an O vacancy with added H near the interface of amorphous HfO2 on monolayer MoS2 (1.1 Å into the amorphous HfO2 from interface 1) was studied in HSE06+D3(BJ) (remark: one site in one model; its depth differs with its charge; this method missed its lab check), where its one third of the trace of the 95Mo hyperfine tensor A, atom with the most spin, charge state -2 equals 58.5 MHz.